Calculated properties

Calculations on monoclinic Ti2SbS6 [C2/m] with r²SCAN+rVV10 yield a density of states at the Fermi energy including spin-orbit interaction of 0.23 per eV per atom.
With DFT-r2SCAN, we obtain for monoclinic Y6Rh2S [P21/c] an on-site magnetic moment m_Rh of 0.05 μB.
Calculations on orthorhombic In3O3N [Ima2] with DFT-HSE06 yield a theoretical lowest direct bandgap of 0.59 eV, a theoretical band gap with SOC of 0.60 eV and a theoretical direct band gap with SOC of 0.60 eV.
Calculations on La2TeI2 [R-3m] with r²SCAN+rVV10 yield a reflection dip wavelength λ_dip of 400 nm and a reflectance at the local minimum of the reflection spectrum of 8 %.
With r²SCAN+U, we obtain for orthorhombic Ce2Cl5F2 [Cmmm] a first-neighbor distance r(Ce–F) of 2.25 angstrom and a first-neighbor distance r(Ce–Cl) of 2.77 angstrom.
Calculations on orthorhombic KZr2Se6 [Immm] with r²SCAN+rVV10 yield a mean Bader charge on potassium atoms of 0.81 e, a mean Bader charge on zirconium atoms of 1.98 e and a mean Bader charge on selenium atoms of -0.80 e.
Calculations on orthorhombic MgRuZn4 [Immm] with DFT-r2SCAN yield an absorption cross section per unit volume of a small sphere in water from 400 to 700 nm of 10 μm²/μm³ and an absorption cross section per unit volume of a small sphere in water from 700 to 1350 nm of 5.7 μm²/μm³.
Calculations on Ca2GeO4 [Fddd] with DFT-r2SCAN yield a linear pressure coefficient of Eg of 39.4 meV/GPa, a theoretical slope of Eg versus the natural logarithm of volume of -3.95 eV, a theoretical dE_g^dir/d ln V of -3.72 eV and a bulk modulus of elasticity of 100 GPa.
Calculations on HfZrNiCu [Amm2] with DFT-r2SCAN yield an unsigned quadrupole coupling constant (QCC) of Zr of 11.6 MHz, a highest NQR transition frequency for Zr of 3.38 MHz, an electric field gradient Vzz at Ni of 3.69 ×10²¹ V/m², an asymmetry parameter η of the Ni EFG tensor of 0.22, an unsigned quadrupole coupling constant (QCC) of Ni of 14.4 MHz and a highest NQR transition frequency for Ni of 7.28 MHz.
Calculations on tetragonal YSnBi2 [P4/mmm] with r²SCAN+rVV10 yield an absorptive part of the interband relative permittivity at 0.5 eV of 68, an absorptive part of the interband relative permittivity at 0.75 eV of 47, an absorptive part of the interband relative permittivity at 1 eV of 31, an absorptive part of the interband relative permittivity at 1.25 eV of 24, an absorptive part of the interband relative permittivity at 1.5 eV of 23 and an absorptive part of the interband relative permittivity at 2 eV of 19.
With DFT-HSE06, we obtain for monoclinic Na4ZnO3 [Cc] a theoretical E_gap of 2.8 eV.
With DFT-r2SCAN, we obtain for triclinic RhSi3As2 [P1] a me* at 25° from [110] of 0.19 mₑ, a me* at 5° from [011] of 0.34 mₑ and an effective mass of electrons at an angle of 23° to the crystallographic a axis of 0.50 mₑ.
Calculations on tetragonal V2CoRh [P4/mmm] with DFT-r2SCAN yield a mean Bader charge on vanadium atoms of 0.94 e, a mean Bader charge on cobalt atoms of -0.86 e and a mean Bader charge on rhodium atoms of -1.02 e.
Calculations on orthorhombic ScSnSe3 [Cmc21] with r²SCAN+rVV10 yield an ωp of 2.49 eV, an rms Fermi velocity ⟨v_F²⟩^(1/2) of 5.84 ×10⁵ m/s, a product of electrical resistivity ρ and carrier mean free path λ of 46.9 ×10⁻¹⁶ Ω m², a minimum plasma energy ħω_p of 0.45 eV, a Drude plasma energy (maximum over directions) of 3.52 eV and a ρ × λ (best axis) of 24.6 ×10⁻¹⁶ Ω m².
Calculations on trigonal RbNdSnBr6 [P312] with r²SCAN+rVV10 yield a mean Rb Bader volume of 29.7 Å^3, a mean Nd Bader volume of 19.7 Å^3, a mean Sn Bader volume of 23.4 Å^3 and a mean Br Bader volume of 44.1 Å^3.
With DFT-r2SCAN, we obtain for rhombohedral Ta7Mo [R-3m] a ΔHf of 0.0 eV per atom.
With DFT-r2SCAN, we obtain for orthorhombic TiCuGaAl [Pmmm] an electric field gradient Vzz at Al of 2.39 ×10²¹ V/m², an asymmetry parameter η of the Al EFG tensor of 0.47, an unsigned quadrupole coupling constant (QCC) of Al of 8.46 MHz and a highest NQR transition frequency for Al of 2.44 MHz.
With DFT-r2SCAN, we obtain for tetragonal Sr2Y2Sn2S [I4/mmm] a C11 of 123 GPa, a C12 of 14.7 GPa, a C13 of 16.5 GPa, a C33 of 88.3 GPa, a C44 of 20.3 GPa and a C66 of 28.7 GPa.
With DFT-r2SCAN, we obtain for Y2VGa6 [P-3m1] an electric field gradient Vzz at Ga of -5.33 ×10²¹ V/m², an asymmetry parameter η of the Ga EFG tensor of 0.41, an unsigned quadrupole coupling constant (QCC) of Ga of 22.0 MHz and a highest NQR transition frequency for Ga of 11.3 MHz.
Calculations on Y2ScAlS6 [R3] with DFT-r2SCAN yield a 4d orbital population per Y atom (occupied states) of 1.6, a 3d orbital population per Sc atom (occupied states) of 1.6, a 3p orbital population per Al atom (occupied states) of 1.7, a 3p orbital population per S atom (occupied states) of 4.8 and an occupied S 3p band centre relative to the VBM of -1.97 eV.
With r²SCAN + SOC, we obtain for monoclinic KC6HO4Cl2·2H2O [P21/c] a spin-orbit-induced spin splitting in the valence band of 0.00 meV, a valence-band spin-splitting coefficient α of 0.00 eV Å, a conduction-band spin splitting of 0.00 meV and a linear spin-splitting coefficient of the conduction band of 0.00 eV Å.
With r²SCAN+U, we obtain for triclinic Nd5Co2O12 [P1] a volume of 14 Å³/atom.
Calculations on rhombohedral Ca3Au2Ga7 [R-3m] with DFT-r2SCAN yield a g(EF) of 0.35 per eV per atom.
With DFT-HSE06, we obtain for FrK4F5 [C2/m] a theoretical E_gap of 7.4 eV.
Calculations on orthorhombic La2ZnIn3 [Fmmm] with DFT-r2SCAN yield an ωp of 3.08 eV, an rms Fermi velocity ⟨v_F²⟩^(1/2) of 3.99 ×10⁵ m/s, a product of electrical resistivity ρ and carrier mean free path λ of 23.1 ×10⁻¹⁶ Ω m², a minimum plasma energy ħω_p of 3.00 eV, a Drude plasma energy (maximum over directions) of 3.23 eV and a ρ × λ (best axis) of 21.5 ×10⁻¹⁶ Ω m².
With DFT-r2SCAN, we obtain for orthorhombic Sc2HfPt3Ge3 [Amm2] a mean Sc Bader volume of 10.7 Å^3, a mean Hf Bader volume of 14.1 Å^3, a mean Pt Bader volume of 21.9 Å^3 and a mean Ge Bader volume of 17.1 Å^3.
With r²SCAN+rVV10, we obtain for orthorhombic K2CdI2Br2 [Ama2] a ΔHf of -1.4 eV per atom.
Calculations on rhombohedral Ce6US12 [R-3] with r²SCAN+rVV10 yield a 3p orbital population per S atom (occupied states) of 4.5 and a sulfur 3p band centre (filled states only, Fermi level at zero) of -2.87 eV.
With DFT-r2SCAN, we obtain for monoclinic CuAu2Zn8 [C2/m] a (ρλ)_max (worst transport axis) of 13.7 ×10⁻¹⁶ Ω m².
With DFT-r2SCAN, we obtain for Ni4Pd4Pt [I4/mmm] a relative change in magnetic moment per unit volumetric strain, (dM/M)/(dV/V) of 0.52 and a bulk modulus of elasticity of 197 GPa.
With DFT-r2SCAN, we obtain for orthorhombic TiPd2Au [Pmmn] a C11 of 293 GPa, a C12 of 111 GPa, a C13 of 141 GPa, a C22 of 317 GPa, a C23 of 132 GPa and a C33 of 293 GPa.
Calculations on tetragonal NbV4Fe5 [P4/mmm] with DFT-r2SCAN yield an absorptive part of the interband relative permittivity at 0.5 eV of 92, an absorptive part of the interband relative permittivity at 0.75 eV of 43, an absorptive part of the interband relative permittivity at 1 eV of 29, an absorptive part of the interband relative permittivity at 1.25 eV of 28, an absorptive part of the interband relative permittivity at 1.5 eV of 27 and an absorptive part of the interband relative permittivity at 2 eV of 18.